Calculated properties

Hf3ZrN2 (P-3m1), W substituting for Zr, 1 in 6; HSE; average DOS within approximately ±0.4 eV of the Fermi level: 0.456 states/eV per atom
ZrMoO₅ (C2/c); r²SCAN; formation energy per atom: -2.71 eV atom⁻¹
BaCa₂Mg, (110) slab, slab thickness of about 12 Å, indexed in the ordered cell, Ca atoms nearest the surface replaced with La; HSE; E_vac − E_F: 2.73 eV
ringwoodite (dimagnesium silicate), Si-site Cd (Cd_Si), doped with 25% cadmium; evGW0@r2SCAN (remark: doubtful: the cells may differ in a second way, such as a distortion that only some of them made, so their differences needn't come from the stated change); theoretical widest gap in the density of states around E_F: 2.971 eV; theoretical electronic gap between occupied and empty levels: 2.064 eV; vs experiment: undoped Mg2SiO4 (forsterite, olivine, Pnma): band gap 8.8 eV (approximate)
Ti₂NbSn(110) (Ama2), d_slab = 10.7 Å; HSE; average DOS within approximately ±0.2 eV of the Fermi level: 0.788 states/eV per atom
Zr₆GaSb₂ (P6̄2m); GGA-PBEsol; formation energy per atom: -0.70 eV atom⁻¹
CdHg2SeTe2 (C2), Al substituting for Cd, 1 in 4; HSE; theoretical widest gap in the density of states around E_F: 0.787 eV; theoretical electronic gap between occupied and empty levels: 0.000 eV
WB (tungsten monoboride) (C2/c), W-site Cd (Cd_W), 1-in-14 replacement; DFT-LDA; average DOS within approximately ±0.4 eV of the Fermi level: 0.373 states/eV per atom
YAsTe (P4/nmm), neutral Te vacancy (V_Te), 48 atoms per supercell; HISS; average DOS within approximately ±0.4 eV of the Fermi level: 0.129 states/eV per atom
Ta4AuSiC2 (P-6m2), (11-20) surface, 4.8 Å film; r²SCAN; theoretical band gap: 0.00 eV
CoNi₂Cu(100) (I4/mmm), d_slab = 3.5 Å; r²SCAN; E_vac − E_F: 4.79 eV
Ta₈NiB₆ (Amm2), near pair; PET-OMAD-S (machine-learned potential); pair interaction energy (negative = attractive): 0.018 eV
NaSeAsS (Cc), Na-site Rb (Rb_Na), 1-in-8 replacement; GGA-PBEsol; substitution energy E_sub: 0.28 eV
ScBiRu₂O₆ (R3), Sc-site Mg (Mg_Sc), 1-in-4 replacement; BLYP (remark: doubtful: it includes the strain energy of another functional's geometry); substitution energy E_sub: 2.37 eV
Sn₂Si₅ (P1), Si-site P (P_Si) (site 7 of 10), 1-in-20 replacement; r²SCAN; lattice constant a: 4.076 Å; cell length b: 9.042 Å; c-axis length: 9.960 Å; average of the 4 shortest interatomic distances from the doping site: 2.380 Å; volume change per atom: -0.554 %
HfTiZr₂Se₂Te₆ (P1); HSE06+D3(BJ); theoretical band gap: 0.00 eV
NaCrF₆(001) (Fm3̄m), d_slab = 8.1 Å; r2SCAN+rVV10; magnetic moment per atom: 0.12 Bohr magnetons per atom
TaWMo5 (I4mm); HSE03; average DOS within approximately ±0.4 eV of the Fermi level: 0.375 states/eV per atom
Al₂CoCu₂ (Fmmm); GGA-PBEsol; average DOS within approximately ±0.4 eV of the Fermi level: 0.370 states/eV per atom; spin polarization near E_F: 4.79 %; maximum atom-resolved spin moment: 0.394 μB
MgV₂O₂F₈ (C2/m), two-dimensional structure, number of layers: 1; r2SCAN+rVV10; formation energy per atom: -3.12 eV atom⁻¹
YGaF₆ (Fm3̄m), neutral Y vacancy (V_Y), 32 atoms per supercell; r2SCAN+rVV10; net magnetic moment of the simulation cell (spin only): 3 μB; maximum atom-resolved spin moment: 0.417 μB
MoCoGa(110) (F4̄3m), d_slab = 5.9 Å; r²SCAN; mean nearest-neighbour distance: 2.369 Å; film thickness (nucleus to nucleus): 4.022 Å; shortest interatomic contact: 2.332 Å
KCl (muriate of potash), neutral Cl vacancy (V_Cl), 32-atom simulation cell, K-rich chemical potentials; DFT-LDA; E_form: 0.56 eV
BaPdGe₃(100) (I4mm), d_slab = 4.5 Å; r²SCAN; E_vac − E_F: 3.67 eV
AlSiP (P3m1), Al-site Ga (Ga_Al) (next to 3 P and 1 Si), 1-in-18 replacement; PET-OMat-S (machine-learned potential); substitution energy E_sub: 0.28 eV
Mg2Cr3GaS8 (R-3m); SOGGA (remark: not the ground state); maximum atom-resolved spin moment: 2.892 μB
IrCoNi2Al4 (R-3m), Pd substituting for Ir, 1 in 4; HSE; average DOS within approximately ±0.4 eV of the Fermi level: 0.213 states/eV per atom; spin polarization near E_F: 13.73 %; net magnetic moment of the simulation cell (spin only): 9.942 μB; maximum atom-resolved spin moment: 1.587 μB
MgC₂ (magnesium dicarbide) (P4₂/mnm), Mg-site Mo (Mo_Mg), 1-in-16 replacement; r²SCAN (remark: doubtful); maximum atom-resolved spin moment: 1.218 μB
scheelite-type barium molybdate(VI) (I4₁/a), Mo-site Sn (Sn_Mo), 1-in-8 replacement; r²SCAN; lattice constant a: 5.646 Å; c-axis length: 12.72 Å; average of the 4 shortest interatomic distances from the doping site: 1.957 Å; volume change per atom: 0.838 %
SrFe2P4 (I4/mmm), S substituting for P, 1 in 16; r2SCAN+rVV10; average DOS within approximately ±0.4 eV of the Fermi level: 0.519 states/eV per atom
AuAgBiSe₃(010) (P2₁/m), d_slab = 6.1 Å; r²SCAN; average DOS within approximately ±0.2 eV of the Fermi level: 0.177 states/eV per atom
Hf₃InP (Cmcm); HSE; theoretical band gap: 0.00 eV